Calculated properties

Crystal & Space group & Case & Functional & Remark & Result \\
\hline
wurtzite GaN with Be on 25% of the cation sites and Zr on 25% of the cation sites & - & stress-free, one quasi-random Ga24Be12Zr12N48 cell & r2SCAN & the same calculation in r2SCAN+rVV10 missed its lab check & ε_∞,⊥ 6.10; high-frequency dielectric constant parallel to the c axis 6.23 \\
amorphous SiO₂ surface with OH at an areal density of 4.1 nm⁻² & - & surface O atom (bonded to Si, and to Mo of the adsorbate; 0.5 Å below the adsorbate-free surface's top heavy atom; one of 2 alike) beside the adsorbed product of the step O-H* + (O)2MoCl3* → (O)3MoCl2* + HCl (earlier: MoCl5 binds at O-H and loses Cl as HCl, then the grafted group loses Cl as HCl to another O-H), adsorbed at an areal density of 0.69/nm² & PBEsol ΔSCF on r2SCAN+rVV10 geometries & its lab check passed, but had no case like this; one small patch, and a learned potential made the glass; the surface is metastable, as it has a lower form; the product may have lower forms & O 1s binding energy (referenced to the vacuum level of the adsorbate-free surface, calibrated to one measured line) 537.70 eV; O 1s binding energy shift relative to the substrate peak -0.46 eV \\
Zn and Si co-doped wurtzite GaN (16.7% and 16.7% of cation sites, respectively) & - & ε = 0% (biaxial), (0001) film, Ga₃₂Zn₈Si₈N₄₈ SQS supercell, collective wurtzite-to-wurtzite inversion via the layered-hexagonal geometry & HSE06 on r2SCAN+rVV10 geometries & not checked against measurements & ferroelectric switching barrier 569.1 meV per formula unit \\
a-InZnO (In:Zn = 1:2) & - & O atom (neighbours Zn at 1.93 Å (which has 4 O), Zn at 2.01 Å (5 O), Zn at 2.10 Å (4 O), In at 2.14 Å (5 O); 2.03 Å from the defect) at an O vacancy (charge +2; the missing O was bonded to 2 In and 2 Zn; nearest metals In at 2.4 Å, In at 2.4 Å, Zn at 2.5 Å, Zn at 2.5 Å and Zn at 2.8 Å), 1 eV smearing, energy calibration from the experimental ZnO peak position & r2SCAN with half a core hole & such values missed their lab check; a learned potential made the glass; includes a lasting rearrangement of the glass & photon energy at which the O K-edge absorption cross section first reaches 0.25 Mb 531.61 eV; spectral centroid E_c of the oxygen K-edge absorption in the range 528 to 548 eV 538.37 eV; O K-edge XANES peak energy (peak 1 of 2) 533.9 eV; O K-edge XAS peak position (peak 2 of 2) 537.1 eV \\
fluorinated (-111) surface of monoclinic ZrO₂ with 18.0 fluorine atoms per square nanometer & - & recoil ejection of F from the surface, 1.33 nm² slab at 0 K, F launched along the outward normal from 0.86 Å below the top atom, 2 bonds to substrate Zr & HSE06 on r2SCAN geometries & not checked against measurements & vertical dissociation energy for removing a neutral fluorine atom at fixed geometry 6.67 eV \\
hydroxylated wurtzite ZnO(0001) surface with 5.6 OH per nm² in bridge sites & - & surface O atom (bonded to H and 2 Zn; 0.2 Å above the adsorbate-free surface's top heavy atom; one of 2 alike) beside the adsorbed product of the step O-H* + AlMe2(OiPr) → O-AlMe(OiPr)* + CH4, adsorbed at an areal density of 0.92/nm² & r2SCAN ΔSCF on r2SCAN+rVV10 geometries & its lab check passed, but had no case like this; the slab has an unscreened polarization field; the product may have lower forms & final-state relaxation term in BE(O 1s) − BE(substrate O 1s) 1.01 eV \\
MFM capacitor of tetragonal (P4mm) BaTiO₃ (001) with its VN(001) top and bottom electrodes shorted & - & 16 cation planes thick, ending in TiO2 below and BaO above, rock-salt VN strained to fit the film, abrupt single-domain model, polarized toward the top interface & r2SCAN+rVV10 & not checked against measurements; carriers spilled into the film in r2SCAN+rVV10, so barriers and fields reflect a pinned band edge, not the interface & zero-field out-of-plane polarisation of the structure at the centre of the film 34.8 μC cm⁻²; electric flux density D at mid-thickness of the film 34.9 μC cm⁻² \\
CdMg₃Te₄ & P-43m, no. 215 & Ag(Cd) center, ordered alloy & DD-RSH-CAM & a charge may not be stable; a lower state may be missing; this method missed its lab check on levels & zero-phonon line for electron capture in charge state 0 2.64 eV; reorganisation energy λ for electron capture by a centre of charge 0 0.26 eV; average vibrational quantum for electron capture by a centre of charge 0 25 meV; HR factor S, lower limit (e⁻ capture, charge state 0) 10.4; classical nonradiative multiphonon (NMP) barrier for electron capture in charge state 0 5.38 eV; emission maximum assuming radiative electron capture by a center of charge 0 2.38 eV \\
bare W(110) & - & O atom (in C5H7O2; bonded to C, and to 3 W of the surface) of the adsorbed product of the step Cu(acac)2 → Cu(acac)* + acac*, coverage 0.88 per nm² & PBEsol ΔSCF on r2SCAN+rVV10 geometries & not checked against measurements; the product may have lower forms & XPS chemical shift of O 1s vs. O bonded to 2 H in H₂O(g) (adsorbate-free surface work function added) -2.61 eV \\
am-In₂O₃ & - & 11 O atoms (those within 4 Å of the defect) at interstitial H (charge -1; as H on metal; nearest metals In at 1.9 Å, In at 2.8 Å, In at 2.8 Å, In at 3.1 Å and In at 3.5 Å) & r2SCAN & not checked against measurements; a learned potential made the glass; usually not the lowest form at this charge; without the cell's charged background, about 0.2 eV higher per unit of positive charge & mean initial-state ΔE_B(O 1s) relative to the same atoms with no defect -0.07 eV \\
a-GaZnO (Ga:Zn = 1:2) & - & 13 O atoms (those within 4 Å of the defect) at an O vacancy (charge 0; the missing O was bonded to 1 Ga and 2 Zn; nearest metals Ga at 1.5 Å, Zn at 1.5 Å, Zn at 2.1 Å, Ga at 3.2 Å and Zn at 3.4 Å) & r2SCAN & not checked against measurements; a learned potential made the glass & mean initial-state ΔE_B(O 1s) relative to the same atoms with no defect 0.02 eV \\
a-In–Ga–Zn–O with cation ratio In:Ga:Zn = 1:4:1 & - & O atom (bonded to 2 Ga and 1 Zn; 3.37 Å from the defect) at interstitial H (charge +1; as a hydroxyl; nearest metals Ga at 2.4 Å, Zn at 2.5 Å, In at 2.6 Å, In at 2.8 Å and Zn at 3.4 Å) & r2SCAN & such values missed their lab check; a learned potential made the glass & C_Q (e²qQ/h) of ¹⁷O 5.79 MHz; electric field gradient asymmetry parameter 0.60 \\